GGA-PBEsol gives cubic CuMn<sub>2</sub>O<sub>4</sub> (copper manganite) (space group Fd-3m) (all spins aligned parallel) a N(E) within ~0.4 eV of E<sub>F</sub> of 0.409 states/eV per atom, a spin polarization near E<sub>F</sub> of -84.07 % and a maximum site-projected spin moment of 2.366 μB.
BEEF-vdW predicts that tetragonal Ba<sub>2</sub>RuNbO<sub>6</sub> (space group I4/mmm) has a N(E) within ~0.4 eV of E<sub>F</sub> of 0.334 states/eV per atom, a spin polarization near E<sub>F</sub> of -56.43 % and a maximum site-projected spin moment of 0.769 μB.
r²SCAN gives monoclinic BaZn<sub>2</sub> (space group C2/c) a N(E) within ~0.4 eV of E<sub>F</sub> of 0.628 states/eV per atom.
mBEEF predicts that cubic Co<sub>5</sub>NiSe<sub>8</sub> (space group F-43m) has a N(E) within ~0.4 eV of E<sub>F</sub> of 0.600 states/eV per atom.
WC predicts that tetragonal Ta<sub>3</sub>NbMo<sub>2</sub> (space group I4/mmm) (I4/mmm-ordered, unlike-pair fraction 67%) has a N(E) within ~0.4 eV of E<sub>F</sub> of 1.004 states/eV per atom.
TPSS gives FeIr2Zn (space group P4/mmm) (+3% biaxial strain in the (001) plane) a N(E) within ~0.4 eV of E<sub>F</sub> of 0.780 states/eV per atom and a maximum site-projected spin moment of 2.601 μB.
GGA-PBEsol gives tetragonal MnNiCd<sub>6</sub> (space group I4/mmm) (pressurized to 12 GPa) a N(E) within ~0.4 eV of E<sub>F</sub> of 0.435 states/eV per atom and a maximum site-projected spin moment of 3.089 μB.
r²SCAN gives YMn2Co2 (space group I4/mmm) (remark: doubtful) a N(E) within ~0.4 eV of E<sub>F</sub> of 0.586 states/eV per atom and a maximum site-projected spin moment of 3.436 μB.
r²SCAN gives Cu5Au5Sn2 (space group P2) a N(E) within ~0.4 eV of E<sub>F</sub> of 0.278 states/eV per atom.
r²SCAN predicts that tetragonal Mg<sub>4</sub>HfZrFe<sub>2</sub>Rh<sub>8</sub> (space group I4/mmm) (remark: doubtful: the average over energy may be far from the value at the Fermi level itself, and can even change the other way) has a N(E) within ~0.4 eV of E<sub>F</sub> of 0.257 states/eV per atom and a spin polarization near E<sub>F</sub> of 2.83 %.
GGA-PBEsol gives tetragonal Pu<sub>4</sub>YCo<sub>3</sub> (space group I4/mcm) (remark: doubtful) a N(E) within ~0.4 eV of E<sub>F</sub> of 2.729 states/eV per atom, a spin polarization near E<sub>F</sub> of 69.62 % and a maximum site-projected spin moment of 4.469 μB.
WC predicts that orthorhombic Zr<sub>4</sub>FeN<sub>2</sub> (space group Cmcm) (treated as non-magnetic) has a N(E) within ~0.4 eV of E<sub>F</sub> of 0.549 states/eV per atom.
revTPSS gives NbMoSeTe3 (space group P-6m2) a N(E) within ~0.4 eV of E<sub>F</sub> of 0.544 states/eV per atom.
TPSS gives cubic Nb<sub>8</sub>Ti<sub>3</sub>AlMo<sub>4</sub> (space group Pm-3m) a N(E) within ~0.4 eV of E<sub>F</sub> of 1.149 states/eV per atom.
HSEsol gives cubic MnAl<sub>12</sub> (space group Im-3) (pressurized to 20 GPa) a N(E) within ~0.4 eV of E<sub>F</sub> of 0.159 states/eV per atom.
PBEsol+SOC predicts that monoclinic Cr<sub>2</sub>Al<sub>9</sub> (space group P2<sub>1</sub>/c) has a N(E) within ~0.4 eV of E<sub>F</sub> of 0.536 states/eV per atom, a maximum site-projected spin moment of 0.643 μB and a maximum magnitude of the site-projected orbital moment of 0.009 μB.
r²SCAN gives monoclinic Si<sub>5</sub>S<sub>6</sub> (space group C2/m) (+0.8% uniaxial strain parallel to [100]) a N(E) within ~0.4 eV of E<sub>F</sub> of 0.281 states/eV per atom, an E(ε) − E(0) of 0.071 meV per atom and an applied uniaxial stress (σ > 0 for tension) of 0.303 GPa.
DFT-LDA gives monoclinic Au<sub>2</sub>Zn<sub>2</sub>F<sub>7</sub> (space group C2/m) (remark: doubtful: the average over energy may be far from the value at the Fermi level itself, and can even change the other way) a N(E) within ~0.4 eV of E<sub>F</sub> of 0.263 states/eV per atom.
GGA-PBEsol predicts that tetragonal ScCoC (space group P4<sub>2</sub>/mmc) (ferromagnetic configuration) has a N(E) within ~0.4 eV of E<sub>F</sub> of 0.647 states/eV per atom and a spin polarization near E<sub>F</sub> of -6.88 %.
N12 gives trigonal Ti<sub>3</sub>VCr<sub>2</sub>N<sub>2</sub> (space group P-3m1) a N(E) within ~0.4 eV of E<sub>F</sub> of 1.056 states/eV per atom, a spin polarization near E<sub>F</sub> of -6.67 % and a maximum site-projected spin moment of 1.917 μB.
r²SCAN gives orthorhombic BaHg<sub>2</sub> (space group Imma) a N(E) within ~0.4 eV of E<sub>F</sub> of 0.711 states/eV per atom, a Hill shear modulus of 7.99 GPa, a Young's modulus (Voigt–Reuss–Hill average) of 21.31 GPa, a Poisson's ratio (Hill) of 0.333, a longitudinal wave velocity of the polycrystalline aggregate of 1.837 km/s and a polycrystalline shear wave velocity of 0.919 km/s.
GGA-PBEsol predicts that tetragonal Ba<sub>2</sub>MnPtN (space group P4/mmm) (pressurized to 4 GPa) has a N(E) within ~0.4 eV of E<sub>F</sub> of 0.547 states/eV per atom.
r²SCAN gives monoclinic Ti<sub>4</sub>Co<sub>2</sub>AgIn<sub>4</sub> (space group P2/m) (biaxially strained by -2.4% in the (001) plane) (remark: doubtful: the average over energy may be far from the value at the Fermi level itself, and can even change the other way) a N(E) within ~0.4 eV of E<sub>F</sub> of 0.658 states/eV per atom.
r²SCAN predicts that tetragonal Ti<sub>6</sub>NbWFe<sub>4</sub> (space group I4/mmm) has a N(E) within ~0.4 eV of E<sub>F</sub> of 0.600 states/eV per atom.
r²SCAN gives orthorhombic Nb<sub>5</sub>B<sub>6</sub> (space group Cmmm) (+1% biaxial strain in (001), no Poisson relaxation) a N(E) within ~0.4 eV of E<sub>F</sub> of 0.279 states/eV per atom, an E(ε) − E(0) of 4.428 meV per atom and an average in-plane stress (tensile positive) of 6.561 GPa.
GGA-PBEsol gives orthorhombic Ti<sub>12</sub>HfIn<sub>3</sub> (space group Imm2) (pressurized to 1.5 GPa) a N(E) within ~0.4 eV of E<sub>F</sub> of 1.202 states/eV per atom.
SOGGA predicts that rhombohedral Sc<sub>3</sub>Ti<sub>5</sub>C<sub>8</sub> (space group R-3m) (in the Sc<sub>3</sub>Ti<sub>5</sub>N<sub>8</sub> lattice) has a N(E) within ~0.4 eV of E<sub>F</sub> of 0.323 states/eV per atom.
GGA-PBEsol predicts that Sc3YN2 (space group P63/mmc) (at 4 GPa) has a N(E) within ~0.4 eV of E<sub>F</sub> of 0.680 states/eV per atom.
r²SCAN gives tetragonal Ba<sub>5</sub>Sr<sub>3</sub>Ca<sub>2</sub>Zn<sub>2</sub> (space group I4mm) (I4mm-ordered, unlike-pair fraction 29%) a N(E) within ~0.4 eV of E<sub>F</sub> of 1.231 states/eV per atom and an energy relative to the ordered Imm2 structure of 8.875 meV per atom.
DFT-LDA gives Mn13Co2 (space group C2/m) (at 7.5 GPa) a N(E) within ~0.4 eV of E<sub>F</sub> of 1.447 states/eV per atom and a maximum site-projected spin moment of 0.110 μB.
rev-vdW-DF2 predicts that tetragonal Mg<sub>2</sub>Cd<sub>5</sub>ZnO<sub>8</sub> (space group P4mm) has a N(E) within ~0.4 eV of E<sub>F</sub> of 0.192 states/eV per atom.
BEEF-vdW predicts that monoclinic NiPtTe<sub>10</sub> (space group C2/m) (biaxially strained by +2% in the (001) plane) has a N(E) within ~0.4 eV of E<sub>F</sub> of 0.449 states/eV per atom.